Computed values

MoV5 (C2/m) by HISS -> calculated band gap E_g 0.00 eV
Zn2Pt3, film with its surfaces parallel to the (0001) planes, about 11 Å thick ({111} on the underlying cubic axes), with Rh for the outermost Pt by PBEsol+DMFT -> largest persistent d-electron local moment in the paramagnet 0.145 Bohr magnetons, largest instantaneous d-shell magnetic moment 1.188 Bohr magnetons, ratio of the quasiparticle effective mass to the band mass 1.261
MnAg2GeS4 (I-4), neutral v_{Mn} defect, 32-atom cell by PBEsol (remark: doubtful: the moment doesn't fit the electron count, so bands are partly filled on this k-mesh) -> calculated widest DOS gap near the Fermi level E_F 0.536 eV, calculated energy gap between occupied and unoccupied states 0.000 eV
Ga2Ag4Mg2OF13 (P1), close pair by PBE0 (remark: doubtful) -> calculated widest DOS gap near the Fermi level E_F 1.976 eV
Ga2In3Mg4 (C2/m), (110) surface plane, 8.0 Å film by r²SCAN -> calculated band gap E_g 0.00 eV
GaLiK2P2 (Ibam) by PBEsol -> elastic-constant Debye temperature T_D 318.3 K
LaNi2BiAs (P4/nmm), (100) surface, 6.6 Å film by r²SCAN (remark: doubtful: the cells may differ in a second way, such as a distortion that only some of them made, so their differences needn't come from the stated change) -> work function φ 3.85 eV
ZnHgCdSe3 (Cm), (010) surface plane, 8.4 Å film by r2SCAN+SOC (remark: doubtful: it includes the strain energy of another functional's geometry) -> specific surface energy 0.29 J m⁻²
Au2ScSi (Cmcm), (001) surface plane, 3.5 Å film by HSE06 (remark: doubtful: it includes the strain energy of another functional's geometry) -> specific surface energy 1.64 J m⁻²
Pd3As2 (Ibam) by PET-MAD-S 1.6 (machine-learned potential) -> ΔE_f -0.37 eV/atom
Ru2Cl5I (Amm2), neutral v_{Cl} defect (site 3 of 3), 32-atom cell, from the pure elements by PET-MAD-S 1.6 (machine-learned potential) (remark: doubtful: it includes the strain energy of another functional's geometry) -> ΔE_f 2.76 eV
Pt4BaSi4 (I4/m), La_{Ba} defect, 1 in 4 by r²SCAN -> lattice constant a 8.445 Å, cell length c 4.630 Å, ⟨d⟩ from the doped site to its 24 NNs 3.711 Å, change in cell volume per atom -0.860 %